When Cl1 F1 Fe1 (P4₂/mmc) is calculated with r²SCAN+U, the first-neighbor distance r(Fe–F) is 1.93 angstrom and the first-neighbor distance r(Fe–Cl) is 2.58 angstrom.

When Au1 Fe1 Pd6 (P4/mmm) is calculated with r2SCAN, the CIELAB lightness is 86, the a* (CIELAB colour) is 0.00, the b* (CIELAB color) is 3 and the CIE 1976 a,b chroma is 3.

When YAg2Al2 (I4/mmm) is calculated with r2SCAN, the shortest Al–Al distance is 2.51 angstrom, the first-neighbor distance r(Ag–Al) is 2.58 angstrom and the first-neighbor distance r(Y–Al) is 3.31 angstrom.

We ran r2SCAN on Al2 Mn1 U1 (Cmcm) and found that its zz component of the Mn electric-field-gradient tensor in its principal axis system is 9.30 ×10²¹ V/m², its Mn quadrupolar asymmetry parameter η_Q is 0.37, its magnitude of the Mn quadrupole coupling constant is 74.2 MHz, its frequency of the uppermost Mn NQR line is 21.7 MHz, its zz component of the Al electric-field-gradient tensor in its principal axis system is 0.76 ×10²¹ V/m² and its Al quadrupolar asymmetry parameter η_Q is 0.51.

We ran r²SCAN+U shifted to the HSE06 gap on F1 O1 V1 (Ama2) and found that its long-wavelength index of refraction is 2.07, its electronic contribution to the dielectric constant is 4.29, its refractive index n (λ = 589 nm) is 2.39, its long-wavelength Δn is 0.051, its birefringence at a wavelength of 589 nm is 0.100 and its threshold energy for direct absorption of 1 per micrometer is 2.15 eV.

We ran r2SCAN on B1 Fe6 Zn2 (Fm3̄m) and found that its plasma frequency is 4.26 eV, its root-mean-square Fermi velocity is 4.86 ×10⁵ m/s, its bulk resistivity × electron mean free path is 14.9 ×10⁻¹⁶ Ω m² and its current spin polarization is 79 %.

When SrLaC4 (C2/m) is calculated with r2SCAN, the La 5d PDOS per atom integrated over occupied states is 1.7, the mean energy of the filled lanthanum 5d states measured from the Fermi level is -3.89 eV, the La 4f PDOS per atom integrated over occupied states is 0.2, the mean energy of the filled lanthanum 4f states measured from the Fermi level is -3.39 eV, the C 2p PDOS per atom integrated over occupied states is 3.1 and the mean energy of the filled carbon 2p states measured from the Fermi level is -4.36 eV.

When Ir1 Mg1 (Pm3̄m) is calculated with r2SCAN, the Ir 5d PDOS per atom integrated over occupied states is 8.5 and the mean energy of the filled iridium 5d states measured from the Fermi level is -1.95 eV.

When C7H17NO2Si (P21) is calculated with HSE06, the theoretical E_g^dir is 6.56 eV and the theoretical band-gap energy (incl. SOC) is 6.53 eV.

We ran r2SCAN on Au1 Hf5 Rh6 (Immm) and found that its average QTAIM atomic volume of Hf is 12.7 Å3, its average QTAIM atomic volume of Rh is 19.7 Å3 and its average QTAIM atomic volume of Au is 20.2 Å3.

We ran r²SCAN+U on Mg30 Ni1 O32 Sr1 (P4/mmm) and found that its electron density-of-states effective mass is 9.3 m_e, its effective conduction band density of states (300 K) is 7.1e+20 cm⁻³, its ΔE to next CB (same spin) is 0.07 eV, its separation between the spin-up and spin-down conduction band minima is 0.65 eV, its effective mass of a hole (m*_h) is 12 m_e and its valence band DOS mass is 5.3 m_e.

When TaNi7 (P-6m2) is calculated with r2SCAN, the total magnetic moment per atom is 0.00 μ_B/atom.